First-principles data

Compound; Symmetry; Theory; First-stage gravimetric Ni uptake capacity [%]
Ir2HfSi; Pnma; r²SCAN; 5.5
Ti8C5; R-3m; r²SCAN; 5.3